Relaxed structures from a DFT study of the etch step (*N)2(*NH)Si(OH) + H2O(g) + H2O(g) → (*N)2Si(OH)2···*NH2 + H2O(g) (H2O adding across the Si-N back bond (to *NH), with a second H2O as the proton's relay) on amorphous Si3N4 with 4.3 NH2 and 4.3 NH per nm²

They can include metastable forms, forms that only their symmetry keeps from distorting, and reference structures, such as a clean host or a free molecule. Many lattices were held, and may come from another functional. Learned potentials proposed many of the starting structures, and made any amorphous part.

A slab (27 H, 45 N, 1 O and 31 Si atoms), relaxed in r2SCAN+rVV10 with the first 39 atoms held:
104
Lattice="10.7284 0 0 0.5929 10.8538 0 0 0 25" pbc="T T F"
H 2.188 4.547 6
H 5.754 2.33 6.18
H 10.494 4.261 6.169
H 3.997 7.335 6.398
H 6.981 8.052 6.418
H 3.483 2.948 6.589
H 6.258 10.457 6.727
H 5.228 4.859 6.786
Si 1.007 4.577 6.898
H 1.956 8.568 7.009
H 10.335 1.802 7.179
N 3.734 6.919 7.282
Si 5.192 1.868 7.478
N 3.711 2.662 7.536
N 8.811 6.255 7.483
H 2.967 10.382 7.474
N 5.474 0.144 7.553
H 8.732 0.884 7.606
H 11.187 8.916 7.608
N 0.959 6.191 7.706
Si 7.428 7.49 7.714
N 8.138 0.096 7.828
Si 4.791 5.75 7.882
Si 2.231 7.385 7.867
N 10.335 8.554 8.019
N 1.193 3.546 8.275
Si 10.277 6.88 8.401
N 3.258 10.443 8.433
Si 10.619 2.415 8.501
N 6.178 6.616 8.522
Si 6.697 0.455 8.707
N 6.376 2.136 8.839
Si 2.889 3.427 8.774
Si 9.291 9.658 8.783
Si 8.696 4.95 8.914
N 7.897 8.588 8.904
N 9.094 3.269 8.985
N 3.942 4.813 9.137
N 2.371 7.853 9.543
Si 2.263 0.796 9.617
N 0.539 1.139 9.563
Si 3.484 9.261 9.628
Si 7.499 3.027 9.824
N 9.803 5.96 9.788
N 7.274 4.739 9.893
N 3.079 2.263 9.998
N 4.979 8.627 9.998
Si 6.638 8.916 10.039
Si 6.422 6.199 10.216
N 7.1 10.531 10.343
N 9.642 10.517 10.316
Si 3.914 5.098 10.826
N 3.423 10.558 10.807
Si 10.523 0.263 10.895
Si 1.956 7.069 11.1
N 7.039 7.588 11.095
N 5.008 6.287 11.246
N 2.283 5.345 11.261
N 7.796 2.431 11.424
Si 10.032 5.744 11.452
Si 8.42 10.347 11.513
Si 3.645 2.454 11.628
N 4.626 3.801 11.626
Si 4.692 7.947 11.613
N 0.962 9.678 11.606
N 10.513 4.111 11.838
N 11.102 7.056 11.76
N 3.028 7.993 12.143
N 4.737 1.271 12.225
N 10.473 1.347 12.27
Si 9.427 2.759 12.257
Si 4.375 10.708 12.26
Si 1.458 4.264 12.397
Si 10.63 8.579 12.422
N 8.952 8.871 12.379
Si 6.435 1.775 12.508
H 4.999 4.046 12.538
N 8.722 6.031 12.516
Si 7.912 7.517 12.544
N 2.208 2.696 12.572
N 5.261 9.279 12.582
Si 2.14 9.369 12.837
N 7.372 0.401 12.904
Si 1.265 1.4 13.226
H 8.562 5.339 13.238
N 2.939 10.833 13.311
H 5.74 9.113 13.463
O 6.248 2.85 13.732
H 7.789 10.664 13.707
N 8.94 3.143 13.899
H 7.096 3.308 13.915
N 1.597 4.988 13.947
N 0.852 8.82 13.875
N 7.023 7.637 14.032
H 1.317 5.951 14.061
H 6.373 6.888 14.244
H 8.669 2.304 14.407
H 9.736 3.523 14.405
H 0.95 8.167 14.638
N 0.784 1.848 14.828
H 1.375 4.425 14.757
H 7.604 7.795 14.847
H 10.784 1.254 15.21
H 1.567 1.817 15.473

A slab (31 H, 45 N, 3 O and 31 Si atoms), relaxed in r2SCAN+rVV10 with the first 39 atoms held:
110
Lattice="10.7284 0 0 0.5929 10.8538 0 0 0 25" pbc="T T F"
H 2.188 4.547 6
H 5.754 2.33 6.18
H 10.494 4.261 6.169
H 3.997 7.335 6.398
H 6.981 8.052 6.418
H 3.483 2.948 6.589
H 6.258 10.457 6.727
H 5.228 4.859 6.786
Si 1.007 4.577 6.898
H 1.956 8.568 7.009
H 10.335 1.802 7.179
N 3.734 6.919 7.282
Si 5.192 1.868 7.478
N 3.711 2.662 7.536
N 8.811 6.255 7.483
H 2.967 10.382 7.474
N 5.474 0.144 7.553
H 8.732 0.884 7.606
H 11.187 8.916 7.608
N 0.959 6.191 7.706
Si 7.428 7.49 7.714
N 8.138 0.096 7.828
Si 4.791 5.75 7.882
Si 2.231 7.385 7.867
N 10.335 8.554 8.019
N 1.193 3.546 8.275
Si 10.277 6.88 8.401
N 3.258 10.443 8.433
Si 10.619 2.415 8.501
N 6.178 6.616 8.522
Si 6.697 0.455 8.707
N 6.376 2.136 8.839
Si 2.889 3.427 8.774
Si 9.291 9.658 8.783
Si 8.696 4.95 8.914
N 7.897 8.588 8.904
N 9.094 3.269 8.985
N 3.942 4.813 9.137
N 2.371 7.853 9.543
Si 2.214 0.773 9.628
N 0.488 1.08 9.585
Si 3.517 9.248 9.625
Si 7.54 2.996 9.776
N 9.825 5.932 9.776
N 7.282 4.705 9.918
N 3.061 2.229 10.002
N 5.032 8.66 10.07
Si 6.728 8.96 10.146
Si 6.472 6.209 10.214
N 7.025 10.668 10.3
N 9.586 10.414 10.411
Si 3.978 5.043 10.845
N 3.309 10.504 10.832
Si 10.518 0.119 10.953
Si 1.945 7.014 11.101
N 7.167 7.576 11.116
N 8.134 2.139 11.162
Si 7.73 0.417 11.255
N 2.344 5.299 11.295
N 5.064 6.258 11.255
Si 10.035 5.63 11.429
Si 3.661 2.376 11.639
N 4.658 3.708 11.606
Si 4.682 7.9 11.641
N 10.591 4.012 11.766
N 11.086 6.942 11.789
N 0.85 9.539 11.775
Si 9.546 2.653 12.154
N 3.012 7.917 12.164
N 10.529 1.23 12.311
Si 4.227 10.583 12.305
N 4.57 1.127 12.368
H 5.256 3.839 12.415
Si 1.492 4.2 12.394
N 8.649 5.759 12.413
N 2.226 2.622 12.59
Si 7.841 7.229 12.648
Si 10.614 8.361 12.625
N 5.22 9.211 12.629
N 7.278 0.248 12.917
Si 2.099 9.238 12.928
H 8.496 5.029 13.096
N 8.986 8.422 13.063
H 8.569 9.337 13.244
Si 1.281 1.338 13.282
N 2.861 10.709 13.396
Si 5.889 1.136 13.472
H 8.043 0.296 13.597
H 5.543 9.068 13.579
H 7.144 2.986 13.812
N 8.9 3.026 13.752
O 6.195 2.692 13.852
N 1.447 4.972 13.94
H 6.044 6.328 13.898
N 6.711 7.09 13.946
N 0.928 8.605 14.034
H 2.097 5.738 14.064
H 8.861 2.18 14.319
H 9.545 3.632 14.255
H 1.466 4.351 14.739
H 1.095 7.838 14.674
O 5.465 0.294 14.826
H 10.563 9.954 14.839
N 0.801 1.866 14.85
H 7.107 7.132 14.875
O 9.943 10.668 15.141
H 4.692 0.621 15.295
H 0.077 1.3 15.285
H 1.575 1.95 15.5
H 9.301 10.218 15.7

A slab (31 H, 45 N, 3 O and 31 Si atoms), relaxed in r2SCAN+rVV10 with the first 39 atoms held:
110
Lattice="10.7284 0 0 0.5929 10.8538 0 0 0 25" pbc="T T F"
H 2.188 4.547 6
H 5.754 2.33 6.18
H 10.494 4.261 6.169
H 3.997 7.335 6.398
H 6.981 8.052 6.418
H 3.483 2.948 6.589
H 6.258 10.457 6.727
H 5.228 4.859 6.786
Si 1.007 4.577 6.898
H 1.956 8.568 7.009
H 10.335 1.802 7.179
N 3.734 6.919 7.282
Si 5.192 1.868 7.478
N 3.711 2.662 7.536
N 8.811 6.255 7.483
H 2.967 10.382 7.474
N 5.474 0.144 7.553
H 8.732 0.884 7.606
H 11.187 8.916 7.608
N 0.959 6.191 7.706
Si 7.428 7.49 7.714
N 8.138 0.096 7.828
Si 4.791 5.75 7.882
Si 2.231 7.385 7.867
N 10.335 8.554 8.019
N 1.193 3.546 8.275
Si 10.277 6.88 8.401
N 3.258 10.443 8.433
Si 10.619 2.415 8.501
N 6.178 6.616 8.522
Si 6.697 0.455 8.707
N 6.376 2.136 8.839
Si 2.889 3.427 8.774
Si 9.291 9.658 8.783
Si 8.696 4.95 8.914
N 7.897 8.588 8.904
N 9.094 3.269 8.985
N 3.942 4.813 9.137
N 2.371 7.853 9.543
Si 2.258 0.796 9.618
N 0.535 1.143 9.571
Si 3.485 9.262 9.633
Si 7.501 3.028 9.825
N 9.805 5.952 9.784
N 7.27 4.736 9.884
N 3.081 2.259 9.993
N 4.978 8.637 10.027
Si 6.641 8.907 10.04
Si 6.427 6.199 10.219
N 7.09 10.527 10.338
N 9.635 10.525 10.321
Si 3.922 5.097 10.825
N 3.409 10.558 10.813
Si 10.513 0.279 10.904
Si 1.957 7.07 11.1
N 7.051 7.583 11.086
N 5.01 6.287 11.245
N 2.296 5.35 11.283
N 7.801 2.437 11.429
Si 10.024 5.745 11.449
Si 8.403 10.345 11.508
Si 3.646 2.453 11.62
N 4.634 3.795 11.616
Si 4.704 7.942 11.637
N 0.946 9.693 11.622
N 11.092 7.067 11.724
N 10.516 4.116 11.85
N 4.733 1.269 12.224
N 3.024 7.988 12.16
N 10.462 1.354 12.289
Si 9.422 2.774 12.276
Si 4.364 10.709 12.264
Si 1.453 4.269 12.401
Si 10.609 8.569 12.394
N 8.929 8.874 12.38
Si 6.434 1.785 12.502
H 5.028 4.037 12.521
N 8.69 6.006 12.486
N 2.211 2.697 12.557
Si 7.891 7.501 12.566
N 5.27 9.284 12.609
Si 2.126 9.365 12.839
N 7.354 0.399 12.91
Si 1.268 1.417 13.242
H 8.682 5.408 13.303
N 2.927 10.827 13.322
H 5.512 9.101 13.577
H 7.585 10.638 13.641
O 6.249 2.86 13.726
N 8.937 3.17 13.915
H 7.107 3.308 13.908
N 1.467 5.054 13.942
N 0.832 8.778 13.879
N 7.011 7.491 14.031
H 2.16 5.784 14.054
H 8.911 0.184 14.217
H 9.712 3.622 14.395
H 8.721 2.35 14.478
H 6.813 6.602 14.467
H 0.958 7.986 14.501
H 1.472 4.437 14.745
H 7.118 8.227 14.722
N 0.808 1.909 14.825
H 10.522 10.049 14.799
O 9.878 10.752 15.074
H 10.782 1.353 15.226
H 1.588 1.904 15.473
O 7.361 9.945 15.625
H 8.317 10.191 15.616
H 6.925 10.591 16.188

A slab (31 H, 45 N, 3 O and 31 Si atoms), relaxed in r2SCAN+rVV10 with the first 39 atoms held:
110
Lattice="10.7284 0 0 0.5929 10.8538 0 0 0 25" pbc="T T F"
H 2.188 4.547 6
H 5.754 2.33 6.18
H 10.494 4.261 6.169
H 3.997 7.335 6.398
H 6.981 8.052 6.418
H 3.483 2.948 6.589
H 6.258 10.457 6.727
H 5.228 4.859 6.786
Si 1.007 4.577 6.898
H 1.956 8.568 7.009
H 10.335 1.802 7.179
N 3.734 6.919 7.282
Si 5.192 1.868 7.478
N 3.711 2.662 7.536
N 8.811 6.255 7.483
H 2.967 10.382 7.474
N 5.474 0.144 7.553
H 8.732 0.884 7.606
H 11.187 8.916 7.608
N 0.959 6.191 7.706
Si 7.428 7.49 7.714
N 8.138 0.096 7.828
Si 4.791 5.75 7.882
Si 2.231 7.385 7.867
N 10.335 8.554 8.019
N 1.193 3.546 8.275
Si 10.277 6.88 8.401
N 3.258 10.443 8.433
Si 10.619 2.415 8.501
N 6.178 6.616 8.522
Si 6.697 0.455 8.707
N 6.376 2.136 8.839
Si 2.889 3.427 8.774
Si 9.291 9.658 8.783
Si 8.696 4.95 8.914
N 7.897 8.588 8.904
N 9.094 3.269 8.985
N 3.942 4.813 9.137
N 2.371 7.853 9.543
Si 2.261 0.796 9.622
N 0.539 1.152 9.578
Si 3.49 9.26 9.631
Si 7.498 3.028 9.831
N 9.795 5.959 9.781
N 7.273 4.738 9.889
N 3.08 2.265 9.999
N 4.983 8.63 10.027
Si 6.647 8.902 10.045
Si 6.426 6.197 10.217
N 7.093 10.524 10.334
N 9.638 10.537 10.315
Si 3.931 5.091 10.831
N 3.417 10.555 10.81
Si 10.51 0.293 10.909
Si 1.968 7.066 11.1
N 7.069 7.567 11.085
N 5.013 6.287 11.248
N 2.31 5.348 11.301
N 7.788 2.453 11.441
Si 10.036 5.749 11.435
Si 8.408 10.348 11.501
Si 3.65 2.453 11.627
N 4.647 3.791 11.628
Si 4.699 7.941 11.636
N 0.953 9.707 11.615
N 11.101 7.074 11.703
N 10.517 4.113 11.813
N 4.732 1.264 12.216
N 3.026 7.991 12.157
N 10.455 1.362 12.308
Si 9.408 2.781 12.285
Si 4.369 10.706 12.262
Si 1.437 4.267 12.394
Si 10.618 8.576 12.374
N 8.945 8.882 12.362
Si 6.433 1.765 12.527
H 5.047 4.041 12.529
N 8.726 6.018 12.523
N 2.213 2.703 12.571
Si 7.911 7.517 12.56
N 5.274 9.279 12.604
Si 2.128 9.367 12.834
N 7.357 0.381 12.896
Si 1.274 1.416 13.248
N 2.929 10.827 13.319
H 9.06 5.77 13.45
H 5.557 9.111 13.562
H 7.649 10.631 13.66
O 6.25 2.763 13.808
N 8.923 3.09 13.942
N 1.371 5.065 13.932
N 0.833 8.769 13.865
H 7.176 2.926 14.129
H 8.779 4.081 14.098
N 7.087 7.529 14.051
H 2.19 5.616 14.162
H 8.981 0.304 14.298
H 6.746 6.669 14.454
H 0.968 7.965 14.469
H 9.661 2.798 14.585
H 1.154 4.45 14.709
H 7.148 8.284 14.726
N 0.797 1.874 14.842
H 10.508 10.025 14.773
O 9.922 10.749 15.113
H 0.151 1.211 15.274
H 1.587 2.009 15.464
O 7.381 9.99 15.632
H 8.339 10.231 15.623
H 6.931 10.717 16.071

A slab (31 H, 45 N, 3 O and 31 Si atoms), relaxed in r2SCAN+rVV10 with the first 39 atoms held:
110
Lattice="10.7284 0 0 0.5929 10.8538 0 0 0 25" pbc="T T F"
H 2.188 4.547 6
H 5.754 2.33 6.18
H 10.494 4.261 6.169
H 3.997 7.335 6.398
H 6.981 8.052 6.418
H 3.483 2.948 6.589
H 6.258 10.457 6.727
H 5.228 4.859 6.786
Si 1.007 4.577 6.898
H 1.956 8.568 7.009
H 10.335 1.802 7.179
N 3.734 6.919 7.282
Si 5.192 1.868 7.478
N 3.711 2.662 7.536
N 8.811 6.255 7.483
H 2.967 10.382 7.474
N 5.474 0.144 7.553
H 8.732 0.884 7.606
H 11.187 8.916 7.608
N 0.959 6.191 7.706
Si 7.428 7.49 7.714
N 8.138 0.096 7.828
Si 4.791 5.75 7.882
Si 2.231 7.385 7.867
N 10.335 8.554 8.019
N 1.193 3.546 8.275
Si 10.277 6.88 8.401
N 3.258 10.443 8.433
Si 10.619 2.415 8.501
N 6.178 6.616 8.522
Si 6.697 0.455 8.707
N 6.376 2.136 8.839
Si 2.889 3.427 8.774
Si 9.291 9.658 8.783
Si 8.696 4.95 8.914
N 7.897 8.588 8.904
N 9.094 3.269 8.985
N 3.942 4.813 9.137
N 2.371 7.853 9.543
Si 2.26 0.796 9.621
N 0.538 1.149 9.579
Si 3.487 9.261 9.632
Si 7.498 3.028 9.832
N 9.797 5.964 9.785
N 7.273 4.738 9.887
N 3.082 2.263 9.998
N 4.98 8.632 10.027
Si 6.644 8.902 10.043
Si 6.424 6.196 10.217
N 7.092 10.523 10.332
N 9.637 10.534 10.316
Si 3.925 5.092 10.83
N 3.412 10.554 10.811
Si 10.509 0.287 10.91
Si 1.966 7.062 11.099
N 7.064 7.568 11.083
N 5.009 6.287 11.246
N 2.295 5.343 11.268
N 7.788 2.453 11.444
Si 10.035 5.739 11.436
Si 8.406 10.344 11.5
Si 3.648 2.452 11.627
N 4.638 3.796 11.637
Si 4.695 7.94 11.636
N 0.95 9.693 11.609
N 10.522 4.11 11.817
N 11.108 7.054 11.75
N 4.733 1.263 12.209
N 3.021 7.99 12.155
N 10.454 1.354 12.31
Si 9.412 2.778 12.287
Si 4.37 10.706 12.259
Si 1.457 4.261 12.394
Si 10.615 8.574 12.386
N 8.943 8.874 12.362
Si 6.433 1.763 12.526
N 8.709 6.006 12.503
N 2.208 2.693 12.565
H 5.003 4.053 12.55
Si 7.906 7.511 12.557
N 5.271 9.276 12.604
Si 2.132 9.372 12.827
N 7.353 0.376 12.893
Si 1.271 1.413 13.248
N 2.932 10.827 13.317
H 8.98 5.705 13.433
H 5.552 9.115 13.564
H 7.64 10.625 13.655
O 6.248 2.748 13.817
N 8.929 3.071 13.948
N 1.591 4.996 13.938
N 0.829 8.81 13.871
H 1.458 5.993 14.017
H 8.737 4.053 14.113
N 7.11 7.52 14.06
H 7.168 2.897 14.151
H 8.944 0.356 14.317
H 6.659 6.696 14.426
H 9.688 2.811 14.58
H 0.95 8.095 14.579
H 7.134 8.289 14.721
N 0.803 1.876 14.842
H 1.257 4.496 14.75
H 10.48 10.079 14.762
O 9.89 10.787 15.122
H 0.156 1.223 15.286
H 1.595 2.023 15.458
O 7.349 10 15.632
H 8.305 10.248 15.627
H 6.892 10.737 16.048

A slab (31 H, 45 N, 3 O and 31 Si atoms), relaxed in r2SCAN+rVV10 with the first 39 atoms held:
110
Lattice="10.7284 0 0 0.5929 10.8538 0 0 0 25" pbc="T T F"
H 2.188 4.547 6
H 5.754 2.33 6.18
H 10.494 4.261 6.169
H 3.997 7.335 6.398
H 6.981 8.052 6.418
H 3.483 2.948 6.589
H 6.258 10.457 6.727
H 5.228 4.859 6.786
Si 1.007 4.577 6.898
H 1.956 8.568 7.009
H 10.335 1.802 7.179
N 3.734 6.919 7.282
Si 5.192 1.868 7.478
N 3.711 2.662 7.536
N 8.811 6.255 7.483
H 2.967 10.382 7.474
N 5.474 0.144 7.553
H 8.732 0.884 7.606
H 11.187 8.916 7.608
N 0.959 6.191 7.706
Si 7.428 7.49 7.714
N 8.138 0.096 7.828
Si 4.791 5.75 7.882
Si 2.231 7.385 7.867
N 10.335 8.554 8.019
N 1.193 3.546 8.275
Si 10.277 6.88 8.401
N 3.258 10.443 8.433
Si 10.619 2.415 8.501
N 6.178 6.616 8.522
Si 6.697 0.455 8.707
N 6.376 2.136 8.839
Si 2.889 3.427 8.774
Si 9.291 9.658 8.783
Si 8.696 4.95 8.914
N 7.897 8.588 8.904
N 9.094 3.269 8.985
N 3.942 4.813 9.137
N 2.371 7.853 9.543
Si 2.259 0.798 9.615
N 0.535 1.137 9.565
Si 3.481 9.262 9.634
Si 7.499 3.03 9.82
N 9.806 5.959 9.786
N 7.275 4.742 9.896
N 3.077 2.265 10
N 4.977 8.64 10.021
Si 6.638 8.916 10.036
Si 6.414 6.2 10.213
N 7.098 10.53 10.339
N 9.64 10.511 10.318
Si 3.911 5.096 10.827
N 3.413 10.562 10.806
Si 10.52 0.258 10.899
Si 1.964 7.073 11.108
N 7.026 7.587 11.092
N 5.001 6.286 11.239
N 2.284 5.345 11.268
N 7.793 2.437 11.42
Si 10.045 5.746 11.449
Si 8.417 10.329 11.514
Si 3.641 2.454 11.631
N 4.627 3.799 11.632
Si 4.71 7.945 11.632
N 0.954 9.673 11.615
N 10.514 4.105 11.82
N 11.109 7.058 11.762
N 4.735 1.269 12.223
N 3.037 7.999 12.151
N 10.471 1.346 12.271
Si 9.432 2.756 12.25
Si 4.368 10.705 12.254
Si 1.454 4.259 12.398
Si 10.616 8.573 12.433
N 8.93 8.845 12.372
Si 6.441 1.753 12.479
H 4.981 4.062 12.547
N 8.766 6.039 12.543
N 2.208 2.692 12.579
Si 7.885 7.486 12.55
N 5.283 9.285 12.608
Si 2.132 9.365 12.848
N 7.376 0.392 12.895
H 8.446 5.254 13.094
Si 1.261 1.394 13.234
N 2.939 10.829 13.312
H 5.632 9.314 13.565
O 6.286 2.824 13.738
H 7.704 10.652 13.678
N 8.929 3.173 13.883
H 7.157 3.289 13.851
N 0.843 8.819 13.881
N 1.571 4.973 13.955
N 7.019 7.365 14.049
H 1.249 5.922 14.081
H 6.036 7.563 14.148
H 9.68 3.672 14.354
H 8.73 2.358 14.46
H 7.227 6.519 14.563
H 0.93 8.183 14.66
N 0.762 1.824 14.83
H 1.361 4.389 14.754
H 10.719 1.265 15.178
H 6.515 1.963 15.301
H 7.127 9.122 15.27
O 6.499 9.861 15.292
H 1.52 1.744 15.501
H 6.926 10.628 15.721
O 6.915 1.467 16.05
H 6.564 1.877 16.846

A slab (29 H, 45 N, 2 O and 31 Si atoms), relaxed in r2SCAN+rVV10 with the first 39 atoms held:
107
Lattice="10.7284 0 0 0.5929 10.8538 0 0 0 25" pbc="T T F"
H 2.188 4.547 6
H 5.754 2.33 6.18
H 10.494 4.261 6.169
H 3.997 7.335 6.398
H 6.981 8.052 6.418
H 3.483 2.948 6.589
H 6.258 10.457 6.727
H 5.228 4.859 6.786
Si 1.007 4.577 6.898
H 1.956 8.568 7.009
H 10.335 1.802 7.179
N 3.734 6.919 7.282
Si 5.192 1.868 7.478
N 3.711 2.662 7.536
N 8.811 6.255 7.483
H 2.967 10.382 7.474
N 5.474 0.144 7.553
H 8.732 0.884 7.606
H 11.187 8.916 7.608
N 0.959 6.191 7.706
Si 7.428 7.49 7.714
N 8.138 0.096 7.828
Si 4.791 5.75 7.882
Si 2.231 7.385 7.867
N 10.335 8.554 8.019
N 1.193 3.546 8.275
Si 10.277 6.88 8.401
N 3.258 10.443 8.433
Si 10.619 2.415 8.501
N 6.178 6.616 8.522
Si 6.697 0.455 8.707
N 6.376 2.136 8.839
Si 2.889 3.427 8.774
Si 9.291 9.658 8.783
Si 8.696 4.95 8.914
N 7.897 8.588 8.904
N 9.094 3.269 8.985
N 3.942 4.813 9.137
N 2.371 7.853 9.543
Si 2.211 0.773 9.627
N 0.487 1.076 9.584
Si 3.514 9.249 9.628
Si 7.543 2.992 9.778
N 9.825 5.941 9.771
N 7.297 4.71 9.947
N 3.059 2.23 10.003
N 5.033 8.661 10.063
Si 6.727 8.96 10.146
Si 6.468 6.215 10.212
N 7.027 10.667 10.301
N 9.59 10.409 10.411
Si 3.974 5.042 10.846
N 3.304 10.507 10.835
Si 10.526 0.102 10.959
Si 1.943 7.009 11.111
N 7.161 7.578 11.123
N 8.139 2.133 11.16
Si 7.734 0.411 11.252
N 2.337 5.288 11.287
N 5.064 6.256 11.253
Si 10.03 5.633 11.418
Si 3.653 2.376 11.641
N 4.651 3.708 11.616
Si 4.685 7.902 11.635
N 10.577 4.005 11.702
N 11.084 6.921 11.828
N 0.854 9.518 11.782
Si 9.56 2.64 12.146
N 3.021 7.916 12.152
N 10.539 1.223 12.309
Si 4.223 10.584 12.308
N 4.565 1.13 12.368
H 5.264 3.826 12.416
Si 1.459 4.173 12.362
N 8.692 5.774 12.474
N 2.214 2.624 12.591
N 5.221 9.217 12.623
H 8.145 4.945 12.662
Si 7.843 7.241 12.66
Si 10.627 8.358 12.674
N 7.284 0.229 12.918
Si 2.105 9.223 12.939
N 8.994 8.415 13.084
Si 1.289 1.318 13.31
H 8.581 9.327 13.295
N 2.862 10.7 13.405
H 8.062 0.444 13.545
Si 5.887 1.128 13.471
H 5.544 9.071 13.573
O 6.258 2.669 13.833
N 8.942 3.001 13.759
H 7.25 2.853 13.854
H 5.986 6.377 13.86
N 6.689 7.102 13.932
N 1.311 4.771 13.987
N 0.963 8.581 14.035
H 9.242 3.92 14.075
H 0.923 5.705 14.063
H 9.356 2.344 14.424
H 2.181 4.746 14.51
O 5.439 0.286 14.815
H 1.113 7.943 14.8
N 0.809 1.717 14.909
H 7.069 7.115 14.869
H 0.901 2.689 15.181
H 4.689 0.646 15.296
H 1.097 1.09 15.646

A slab (29 H, 45 N, 2 O and 31 Si atoms), relaxed in r2SCAN+rVV10 with the first 39 atoms held:
107
Lattice="10.7284 0 0 0.5929 10.8538 0 0 0 25" pbc="T T F"
H 2.188 4.547 6
H 5.754 2.33 6.18
H 10.494 4.261 6.169
H 3.997 7.335 6.398
H 6.981 8.052 6.418
H 3.483 2.948 6.589
H 6.258 10.457 6.727
H 5.228 4.859 6.786
Si 1.007 4.577 6.898
H 1.956 8.568 7.009
H 10.335 1.802 7.179
N 3.734 6.919 7.282
Si 5.192 1.868 7.478
N 3.711 2.662 7.536
N 8.811 6.255 7.483
H 2.967 10.382 7.474
N 5.474 0.144 7.553
H 8.732 0.884 7.606
H 11.187 8.916 7.608
N 0.959 6.191 7.706
Si 7.428 7.49 7.714
N 8.138 0.096 7.828
Si 4.791 5.75 7.882
Si 2.231 7.385 7.867
N 10.335 8.554 8.019
N 1.193 3.546 8.275
Si 10.277 6.88 8.401
N 3.258 10.443 8.433
Si 10.619 2.415 8.501
N 6.178 6.616 8.522
Si 6.697 0.455 8.707
N 6.376 2.136 8.839
Si 2.889 3.427 8.774
Si 9.291 9.658 8.783
Si 8.696 4.95 8.914
N 7.897 8.588 8.904
N 9.094 3.269 8.985
N 3.942 4.813 9.137
N 2.371 7.853 9.543
Si 2.212 0.773 9.63
N 0.485 1.08 9.597
Si 3.515 9.247 9.626
Si 7.543 2.991 9.777
N 9.831 5.935 9.77
N 3.057 2.233 10.008
N 7.298 4.71 9.95
N 5.034 8.657 10.06
Si 6.727 8.959 10.146
Si 6.466 6.216 10.209
N 7.024 10.667 10.3
N 9.586 10.408 10.412
Si 3.973 5.042 10.848
N 3.311 10.505 10.83
Si 10.518 0.101 10.963
Si 1.944 7.013 11.107
N 7.162 7.575 11.121
N 8.139 2.134 11.159
Si 7.73 0.412 11.252
N 2.337 5.295 11.283
N 5.066 6.254 11.251
Si 10.046 5.625 11.418
Si 3.655 2.375 11.648
N 4.649 3.709 11.622
Si 4.686 7.899 11.633
N 10.599 3.992 11.692
N 11.086 6.926 11.824
N 0.857 9.52 11.779
Si 9.558 2.65 12.149
N 3.022 7.919 12.148
N 10.514 1.212 12.336
Si 4.232 10.58 12.299
N 4.571 1.127 12.366
H 5.224 3.846 12.448
Si 1.485 4.19 12.377
H 8.057 4.968 12.449
N 8.692 5.759 12.464
N 2.211 2.614 12.601
N 5.229 9.213 12.616
Si 7.848 7.236 12.655
Si 10.631 8.358 12.672
N 7.289 0.223 12.919
Si 2.113 9.226 12.934
N 9 8.405 13.088
Si 1.286 1.314 13.284
H 8.584 9.314 13.31
N 2.871 10.702 13.392
H 8.068 0.477 13.529
Si 5.887 1.114 13.476
H 5.551 9.068 13.567
N 8.916 3.042 13.746
O 6.261 2.647 13.857
H 7.258 2.816 13.88
H 9.008 4.041 13.928
N 1.517 4.907 13.94
H 5.973 6.391 13.853
N 6.692 7.101 13.924
H 1.242 5.878 13.996
N 0.965 8.594 14.034
H 9.501 2.589 14.45
H 1.102 4.376 14.695
O 5.438 0.253 14.807
H 1.114 7.965 14.807
N 0.784 1.784 14.877
H 7.07 7.106 14.863
H 4.696 0.611 15.302
H 0.337 1.029 15.39
H 1.546 2.127 15.452
